Computed values

[HISS] O-vacancy–F complex near the SiO2/Si0.75Ge0.25(001) interface (Si0.75Ge0.25 strained to Si), 0.4 Å into the amorphous SiO2 from interface 1 (remark: one site in one model; its depth differs with its charge; the same calculation in HSE06 missed its lab check): E(+1/0) − EV, with EV of Si0.75Ge0.25 = 0.81 eV